{"formula": "KTa2Te4", "sg": "Pmm2", "xc": "r2SCAN+rVV10", "formation enthalpy [eV per atom]": -0.59}
{"formula": "Sc3AsTe2", "sg": "R-3m, rhombohedral", "xc": "vdW-DF3-opt2", "formation enthalpy [eV per atom]": -1.35}
{"formula": "MgAl2SiN4", "sg": "I-42m, tetragonal", "xc": "DFT-r2SCAN", "D_calc [g/cm^3]": 3.21, "ΔE vs. competing phases [meV/atom]": 43, "atomization energy per atom [eV per atom]": 5.55}
{"formula": "Th5Cu6 (101) surface", "sg": "Cmmm, orthorhombic", "xc": "DFT-r2SCAN", "surface energy per unit area [J m⁻²]": 1.28}
{"formula": "CuV2O6", "sg": "P-1, triclinic", "case": "start: r²SCAN", "xc": "spin-polarised G0W0@r2SCAN", "E(lowest empty d) − E_CBM (G0W0, r2SCAN starting point) [eV]": 0.00}
{"formula": "BiSnO2Br", "sg": "I4mm, tetragonal", "xc": "HSE06+D3", "calculated E_g (direct) [eV]": 2.34, "calculated band gap with SOC [eV]": 1.75, "D_calc [g/cm^3]": 7.75}
{"formula": "Mn2ScO6 (101) surface", "sg": "P42/mnm, tetragonal", "xc": "DFT-r2SCAN", "surface energy per unit area [J m⁻²]": 0.26}
{"formula": "arsenopyrite-type RuSbTe", "sg": "P21/c", "xc": "DFT-r2SCAN", "volume per atom [Å3/atom]": 22.4}
{"formula": "Cu5Zn6V6O26", "sg": "P-1, triclinic", "xc": "r2SCAN+U", "bulk modulus B_0 [GPa]": 90}
{"formula": "BiSbTe3", "sg": "Pnma", "xc": "DFT-r2SCAN", "formation enthalpy [eV per atom]": -0.16}
{"formula": "Nd2Cu2Cd", "sg": "Cmmm, orthorhombic", "xc": "DFT-r2SCAN", "formation enthalpy [eV per atom]": -0.28}
{"formula": "HfZrMo4", "sg": "F-43m", "xc": "isotropic Eliashberg theory in r2SCAN", "isotropic Migdal–Eliashberg critical temperature [K]": 0.0}
{"formula": "tetragonal SiS2", "sg": "I-42d", "xc": "phonons at Γ and the response to a field (r2SCAN)", "ε_s (AMSET input)": 7.1, "effective polar phonon energy [meV]": 53}
{"formula": "ilmenite-type ZnSnO3", "xc": "GLLB-SC", "calculated GLLB-SC direct–fundamental gap difference [eV]": 0.05}
{"formula": "Y4In2O", "sg": "I4/mmm, tetragonal", "xc": "DFT-HSE06", "calculated energy gap [eV]": 0.00}
{"formula": "RbInW2O8", "sg": "P-3m1, trigonal", "xc": "r2SCAN with independent particles and HSE06's gap", "Abbe value": 42.0, "spread in the absorption edge across light polarizations [eV]": 0.03, "independent-particle electronic dielectric constant": 2.91, "theoretical maximum solar cell efficiency for a film 500 nm thick [%]": 0.0, "absorption coefficient at 589 nm [per μm]": 0.00}
{"formula": "TiO(SO4)", "sg": "Pnma, orthorhombic", "xc": "r2SCAN+rVV10", "formation enthalpy [eV per atom]": -2.25, "expt.": "TiO(SO4) (phase not stated): formation enthalpy -1637 kJ/mol (298 K)"}
{"formula": "beta-Nb2C", "sg": "P-31m", "xc": "DFT-r2SCAN", "lowest principal value of ρ_e-ph at 300 K from r2SCAN with any correction for spin-orbit interaction [μΩ cm]": 30.50}
{"formula": "D022 HfGa3", "sg": "I4/mmm, tetragonal", "xc": "DFT-r2SCAN", "lowest principal value of ρ_e-ph at 300 K from the r2SCAN functional [μΩ cm]": 11.18, "ρ_max/ρ_min over crystal directions in r2SCAN": 1.12, "Ziman resistivity ρ_e-ph at T = 77 K (r²SCAN) [μΩ cm]": 1.98, "r2SCAN phonon-limited TCR at 300 K [% per K]": 0.355, "Drude momentum relaxation time at T = 300 K calculated with r²SCAN [fs]": 13.7, "plasma energy ħω_p (r2SCAN) [eV]": 5.55}
{"formula": "YSnGe", "sg": "Cmcm, orthorhombic", "xc": "DFT-r2SCAN", "D_calc [g/cm^3]": 6.49, "ΔE vs. competing phases [meV/atom]": -8, "N(E_F) [per eV per atom]": 0.40}
{"formula": "Ni2MnGa", "sg": "Fm-3m, cubic", "xc": "r2SCAN+DMFT at 600 K with a fixed double counting, paramagnetic, with an assumed rate for phonons", "electrical resistivity at 600 K from dynamical mean-field theory [μΩ cm]": 74, "S(600 K) from paramagnetic DMFT [uV/K]": 6}
{"formula": "Pb5Bi2Te8", "sg": "P-3m1, trigonal", "xc": "r2SCANh", "volume per atom [Å3/atom]": 35.2}
{"formula": "BaInGeH", "sg": "P3m1, trigonal", "xc": "DFT-r2SCAN", "G-modulus [GPa]": 33, "modulus of elasticity [GPa]": 78}
{"formula": "hexagonal RhB", "xc": "DFT-PBEsol", "300 K nanowire resistivity for a square cross section 8 nm on a side [μΩ cm]": 16.3}